Simulation summary

Zn2TeSe (R3m) | HSE06 with spin-orbit coupling where it matters, at 300 K | density of states effective mass for electrons mde with the HSE06 hybrid functional 0.14 m₀
Ba6SbP3 (P2_1/m, no. 11) | HSE06 with spin-orbit coupling where it matters, at 300 K | density of states effective mass for electrons mde with the HSE06 hybrid functional 0.58 m₀
monoclinic Sr2SiO4 | HSE06 with spin-orbit coupling where it matters, at 300 K | density of states effective mass for electrons mde with the HSE06 hybrid functional 0.43 m₀
Ba3Ga4O9 (P-1) | HSE06 with spin-orbit coupling where it matters, at 300 K | density of states effective mass for electrons mde with the HSE06 hybrid functional 0.39 m₀
SnGe7Te8 (R3m, no. 160) | HSE06 with spin-orbit coupling where it matters, at 300 K | density of states effective mass for electrons mde with the HSE06 hybrid functional 0.32 m₀
In7GaP8 (F-43m, no. 216) | HSE06 with spin-orbit coupling where it matters, at 300 K | density of states effective mass for electrons mde with the HSE06 hybrid functional 0.10 m₀
AlGeTe3 (P-31m) | HSE06 with spin-orbit coupling where it matters, at 300 K | density of states effective mass for electrons mde with the HSE06 hybrid functional 0.49 m₀
Zn4Se3S (P-43m, no. 215) | HSE06 with spin-orbit coupling where it matters, at 300 K | density of states effective mass for electrons mde with the HSE06 hybrid functional 0.15 m₀
SiTe (R3m, no. 160) | HSE06 with spin-orbit coupling where it matters, at 300 K | density of states effective mass for electrons mde with the HSE06 hybrid functional 0.57 m₀
Zn8TeSe7 (F-43m, no. 216) | HSE06 with spin-orbit coupling where it matters, at 300 K | density of states effective mass for electrons mde with the HSE06 hybrid functional 0.14 m₀
Ge8Te7Se (R3m) | HSE06 with spin-orbit coupling where it matters, at 300 K | density of states effective mass for electrons mde with the HSE06 hybrid functional 0.26 m₀
β-Ga2O3 (C2/m) | HSE06 with spin-orbit coupling where it matters, at 300 K | density of states effective mass for electrons mde with the HSE06 hybrid functional 0.27 m₀
SrGa2O4 (P2_1/c, no. 14) | HSE06 with spin-orbit coupling where it matters, at 300 K | density of states effective mass for electrons mde with the HSE06 hybrid functional 0.38 m₀